DFT results

At the LAK on r2SCAN geometries level, an O atom (neighbours Ga at 1.87 Å (which has 4 O), Ga at 1.93 Å (5 O), In at 2.09 Å (5 O); 2.91 Å from the defect) at an O vacancy holding one H (charge +1; as H on metal; the missing O was bonded to 2 In and 1 Ga; nearest metals Ga at 1.8 Å, In at 2.2 Å, In at 3.0 Å, Ga at 3.7 Å and Ga at 3.7 Å) in InGaZnO4 in the amorphous state (remark: such values missed their lab check; a learned potential made the glass) shows a ¹⁷O quadrupole coupling constant (C_Q) of 4.18 MHz and a η_Q of 0.22.